First-principles data

one Pt atom on unsupported monolayer hexagonal BN containing a Stone-Wales defect, in its adsorbed configuration, reached from the upper face
functional: r2SCAN+rVV10
remark: the atom heals the defect
Pt Bader charge: -0.10 e
Hirshfeld spin moment of Pt: 0.00 μ_B
total magnetisation: 0 μ_B
shortest Pt–N distance d_min: 2.00 angstrom

Si40O40N18C10H14 model of amorphous SiOCN with 11 at.% hydrogen, reaction Si-N + H2 → Si-H + H-N of one molecule with one Si-N bond, single representative site, bond length 1.73 Å, nearest neighbors 2 O, 1 N and 1 C for the attacked Si and 3 Si for the leaving N, Si–N–Si angles of 116° and 118° with the breaking bond
functional: PBE0-D3(BJ) on r2SCAN+rVV10 geometries
remark: the glass is a bond-switching model; the attacked bond doesn't fully break
theoretical Γ-point band gap of the cell at the transition state: 6.00 eV
theoretical band gap Eg of the simulation cell (Γ point, product): 6.35 eV

amorphous SiO2 surface with 4.1 OH nm⁻², etch step (*O)3Si(OH) + SF4(g) → (*O)3SiF + SF3(OH)(g) (SF4 replacing OH), four-coordinate silicon site, initial bond distances to oxygen 1.59, 1.61, 1.64 and 1.65 Å, 1.45 nm² cell
functional: ωB97M-V//r2SCAN+rVV10 with a CCSD(T) cluster correction
remark: not checked against measurements; a better way to the gas may need less; one patch of a glass that a learned potential made; one site of one small amorphous model; the surface is metastable, as it has a lower form
energy of the desorbed gaseous product relative to its adsorbed state: 0.20 eV

the reaction SiFI3* → SiFI2* + I* on Si-terminated C54-TiSi2(111)
functional: r2SCAN+rVV10//rev-vdW-DF2
remark: the same calculation in rev-vdW-DF2 missed its lab check
energy barrier for the surface reaction from the adsorbed initial state: 0.20 eV
energy of the activated complex relative to the reactant in the gas phase: -0.43 eV

OSG (SiCOH) with one methyl group per three Si atoms (modeled as Si30C10O55H30), one triplet O2 molecule, at one cell's bottleneck, in a ring of 8 Si and 8 O atoms, centred 1.38 Å from the nearest atom of the undisturbed glass, closest contact O to H 2.36 Å, at the transition state
functional: r2SCAN+rVV10
remark: the glass is a bond-switching model; the search can miss sites where the gas takes an electron or reacts
net Bader charge on the molecule: -0.03 e
ratio of the molecule's spin magnetic moment to its gas-phase value: 0.98
guest molecule bond length: 1.224 angstrom
largest single-atom displacement of the glass network: 1.05 angstrom
strain energy stored in the glass: 0.36 eV

H/Si(111) at 1 ML coverage (one H atop each surface Si), band of the C-H stretch of CH2 bonded to C and N (the higher in wavenumber of 2 such; 3 modes per cell) at the reacting site after the step Si-H* + Hf(NEtMe)4 → Si-Hf(NEtMe)3* + HNEtMe, cell area 1.2 nm²
functional: PBEsol
remark: the product may have lower forms
intensity-weighted average harmonic wavenumber: 2972 cm⁻¹

gaseous Ru(acac), name: (acetylacetonato)ruthenium
functional: ωB97M-V//ωB97X-D3(BJ)
remark: not checked against measurements; a ground state's spin is unsure
ionization energy without geometry relaxation: 6.60 eV
adiabatic ionization energy (AIE): 6.54 eV
adiabatic electron affinity EA_ad: 0.54 eV

InAs (space group F-43m) doped with Zn to 1.1×10²¹ cm⁻³ (6.25% substitution of In), ordered neutral dopants, r2SCAN+rVV10 lattice parameters of the pristine host, spin-orbit coupling neglected
functional: TASK on r2SCAN geometries
remark: the same calculation in HSE06 missed its lab check
theoretical Δ(EC − EV) of the pristine host with the same density p of jellium-compensated holes: 0.024 eV
increase in the optical gap ΔEg,opt (undoped host, equal hole density in jellium): 0.596 eV
hole optical effective mass (undoped host, same hole concentration, jellium background): 0.490 m_0
unscreened intraband plasma energy ħω_p of the undoped host cell charged with an equal number of holes in jellium: 1.77 eV

a-InGaZnO4 (low density, 5.24 g/cc), O atom (bonded to 1 In, 1 Ga and 1 Zn; 3.67 Å from the defect) at interstitial H (charge +1; as a hydroxyl; nearest metals In at 2.6 Å, In at 2.6 Å, In at 2.9 Å, Ga at 3.1 Å and In at 3.1 Å)
functional: r²SCAN
remark: not checked against measurements; a learned potential made the glass; without the cell's charged background, about 0.2 eV higher per unit of positive charge; with the core hole its sign may differ
ΔEB(O 1s, initial state) with respect to the pristine-film O average: 0.00 eV
O 1s binding energy shift in the initial-state approximation, relative to the same atom without the defect: 0.12 eV

IrSi (iridium monosilicide) [Pnma, orthorhombic], single Si self-diffusion hop by the vacancy mechanism, hop length 2.71 Å, hop vector (-0.36, -0.5, -0.13) in units of the lattice vectors a, b, c
functional: r2SCAN + a wind-force scattering model
remark: this method missed its lab check; the crystal distorts easily, so it may depend on the cell; may depend on the cell's size; its sign is often wrong in transition metals
wind effective valence times resistivity, K, with the current parallel to the atomic jump (negative sign for a wind force along the electron flow): 361 μΩ cm
electron-wind coefficient K = Z*_wind ρ for current along a (negative for a push along the electron flow): 202 μΩ cm
wind effective valence–resistivity product K for current parallel to b (negative for momentum transfer that pushes the atom along the electron flow): 622 μΩ cm

solid CuCl2 [C2/m], etch reaction CuCl2(s) + 2 HI(g) → CuI2(g) + 2 HCl(g)
functional: HSE06-D3(BJ)//r2SCAN+rVV10
remark: only r2SCAN+rVV10 has a lab check's verdict
overall ΔE per removed atom: 1.26 eV

clean W(110), tetrakis(tert-butoxo)hafnium adsorbed on a full inhibitor layer of ethanol (bound by EtOH → C2H5O* + ½ H2; 6.7 per nm²), 1.48 nm² supercell
functional: rev-vdW-DF2//r2SCAN+rVV10
remark: not checked against measurements
molecular E_ads, negative for exothermic adsorption: -0.69 eV

the transition state in the aqueous oxidation of the Si-Si bond of Si(SiH3)2(OH)-SiH3 (a cluster model of silicon) by Br2, 3 further explicit waters, etchant at 1 mol/L, one-step oxidation; at this point: 2 Si-Br bonds form, Si-Si breaks and Br-Br breaks
functional: ωB97M-V/SMD//B3LYP-D4
Wiberg bond index of the Si–Si bond to the leaving group: 0.73
IAO atomic charge at the Si centre: 0.53 e
q_IAO(leaving Si): 0.37 e
WBI of the forming Si–Br bond: 0.18

a free-standing (110) film of 3 cation layers cut from rutile (P42/mnm) SnO2, bare
functional: PBEsol on r2SCAN+rVV10 geometries
remark: not checked against measurements
surface energy (mean of both faces): 1.2 J m-2
excess energy over the rutile-type (P42/mnm) bulk crystal: 540.7 meV per cation
magnitude of the vacuum-level offset between the two faces: 0.00 eV

gaseous (SiMeCl2)2, name: 1,1,2,2-tetrachloro-1,2-dimethyldisilane
functional: CCSD(T)//ωB97X-D3(BJ)
ionization energy without geometry relaxation: 9.96 eV
adiabatic ionization energy (AIE): 9.16 eV
adiabatic electron affinity EA_ad: 0.52 eV

a free-standing (010) film of 2 cation layers cut from monoclinic (P21/c) ZrO2, bare
functional: r2SCAN+rVV10
remark: not checked against measurements; it may have no barrier to the lower form; only metastable
avg. O bond length (O CN = 2, lower-E_vac side): 1.98 angstrom
average Bader charge of O bonded to 2 cations at the surface with the lower vacuum level: -1.21 e
avg. O bond length (O CN = 3, lower-E_vac side): 2.15 angstrom
average Bader charge of O bonded to 3 cations at the surface with the lower vacuum level: -1.36 e